Calculated properties

MgNb$_5$O$_8$ (space group P4/m) was studied in DFT (r2SCAN), where its colour CIELAB (L*) equals 69, its colour CIELAB (a*) equals -4, its colour CIELAB (b*) equals 0.00 and its colour CIELAB (C*) equals 4.

Gd2Au2Sn (space group P4/mbm) was studied in DFT (r2SCAN), where its field gradient Vzz (Gd) equals -9.49 ×10²¹ V/m², its field gradient's asymmetry (Gd) equals 0.99, its quadrupole coupling size (Gd) equals 292 MHz, its highest NQR line (Gd) equals 168 MHz, its field gradient Vzz (Sn) equals 2.69 ×10²¹ V/m² and its field gradient's asymmetry (Sn) equals 0.00.